{"formula": "V2Ti2CN", "sg": "No. 12", "case": "(100) facet, 3.4 Å thin film", "xc": "r2SCAN", "remark": "doubtful: it includes the strain energy of another functional's geometry", "surface energy [J/m²]": 2.62}
{"formula": "NbAsP", "sg": "No. 12", "case": "(100) facet, 16.1 Å thin film", "xc": "LDA", "calculated band gap [eV]": 0.00}
{"formula": "NiPt2Co4", "sg": "No. 12", "case": "(100) facet, 4.2 Å thin film", "xc": "optB88-vdW", "work function [eV]": 4.89}
{"formula": "Ga3P2As", "sg": "No. 156", "case": "(11-20) facet, 5.9 Å thin film", "xc": "HSE06@PBE", "electron affinity [eV]": 4.62}
{"formula": "MoWO4", "sg": "No. 187", "case": "hafnium dopant on a tungsten site, substituted fraction x = 1/4", "xc": "LDA", "calculated gap between filled and empty levels [eV]": 0.000}
{"formula": "Sn8AuPd", "sg": "No. 21", "case": "(010) facet, 17.6 Å thin film", "xc": "MACE-MPA-0 (machine-learned potential)", "surface energy [J/m²]": 0.35}
{"formula": "LaNO4", "sg": "I41/amd", "case": "(110) surface, 10.0 Å film", "xc": "PBEsol", "remark": "doubtful: it includes the strain energy of another functional's geometry", "surface energy [J/m²]": 0.58}
{"formula": "L12 Pd3La", "sg": "No. 221", "xc": "optB88-vdW", "energy of formation [eV per atom]": -0.80}